trigonal MgCd2Te3 [P3m1] by PET-OMAD-S (machine-learned potential) (remark: without LO-TO splitting) -> highest zone-center phonon frequency 251 cm⁻¹